Computed values

Calculations on NiPd5Ge2Si (Pm) with DFT-PBE yield a mean distance from the Ni site to its 13 nearest neighbours of 2.837 Å.